Calculated properties

When Sn at the Hf position (SnHf) in HfC (hafnium carbide) in P6_3/mmc (1 in 16) is calculated with DFT (PBE), the DOS near EF (about ±0.4 eV) is 0.097 states/eV per atom. When Zr3Ag3In2 in Pmm2 is calculated with DFT (PBE), the DOS near EF (about ±0.4 eV) is 0.829 states/eV per atom. When Se at the S position (SeS) in 1T-tantalum disulfide (1 in 18) is calculated with optB88-vdW, the DOS near EF (about ±0.4 eV) is 0.440 states/eV per atom. We ran DFT (PBE) on Sb at the W position (SbW) in WMoN2 in P6_3/mmc (25% Sb) and found that its DOS near EF (about ±0.4 eV) is 0.379 states/eV per atom. When a neutral Ru monovacancy (VRu) in NbRu2Al in P4/mmm (32-atom cell) is calculated with WC, the DOS near EF (about ±0.4 eV) is 0.377 states/eV per atom. We ran r2SCAN+rVV10 on As at the Se position (As(Se)) in WVS3Se in P3m1 (1 in 4) and found that its DOS near EF (about ±0.4 eV) is 0.383 states/eV per atom, its spin polarisation near the Fermi level is -25.81 %, its cell spin magnetic moment is 3.553 μB and its largest local magnetic moment (spin contribution) is 0.849 μB. When Pd at the Ni position (PdNi) in HfNiSi2 in Pmn2_1 (25% Pd) is calculated with DFT (PBE), the DOS near EF (about ±0.4 eV) is 0.310 states/eV per atom. We ran rev-vdW-DF2 on LaPtGa in P-62m and found that its DOS near EF (about ±0.4 eV) is 0.594 states/eV per atom.